Computed values

## PtNa₂ (P6₃/mmc, No. 194), +1.5% biaxial strain in (101̄0), no Poisson relaxation
GGA-PBE results
energy relative to the unstrained cell: 1.395 meV/atom
mean in-plane stress, positive in tension: 0.881 GPa

## Sn₇Si (P4̄3m, No. 215)
GGA-PBEsol results
remark: doubtful
density of states within about 0.2 eV of the Fermi level: 0.046 states/eV per atom

## Al₂Rh₄NbTi (Pmm2, No. 25), at the lattice parameters of TiNbCo₄Al₂
GGA-PBE results
density of states within about 0.2 eV of the Fermi level: 0.622 states/eV per atom

## WIr3O8 (P2/m)
LDA results
energy of formation: -1.53 eV/atom

## CoFeB (Amm2, No. 38), +3% [100] uniaxial strain
LAK results
density of states within about 0.4 eV of the Fermi level: 0.554 states/eV per atom
spin polarisation near the Fermi level: -47.58 %
largest spin moment on one atom: 2.981 μB

## Cd₂Al (I4/mmm, No. 139)
GGA-PBEsol results
density: 6.890 g/cm³
lattice constant a: 3.852 Å
mean distance from the Cd site to its 14 nearest neighbours: 3.230 Å

## BiCo₃InS₂ (R3̄m, No. 166)
MACE-MPA-0 (machine-learned potential) results
shear modulus (Hill average): 52.14 GPa
Young's modulus (Hill average): 130.2 GPa
elastic constant C11: 139.8 GPa
elastic constant C12: 42.68 GPa
elastic constant C13: 58.11 GPa
elastic constant C33: 195.1 GPa

## KAg2PS4 (I-42m)
PET-OMAD-S (machine-learned potential) results
energy of formation: -0.50 eV/atom